Simulation summary

Q: What does MACE-MPA-0 (machine-learned potential) give for cubic W<sub>3</sub>Pt [Pm-3n] (with the lattice vectors of Nb<sub>3</sub>Pt)?
A: The polycrystalline longitudinal sound velocity is 3.329 km/s, the transverse elastic wave velocity in the polycrystal is 1.519 km/s and the Debye temperature (elastic) is 196.3 K.

Task: estimate the GGA-PBEsol result for monoclinic Nb<sub>2</sub>CoSb [P2<sub>1</sub>/m].
Answer: polycrystalline longitudinal sound velocity 5.327 km/s, transverse elastic wave velocity in the polycrystal 2.633 km/s and Debye temperature (elastic) 341.6 K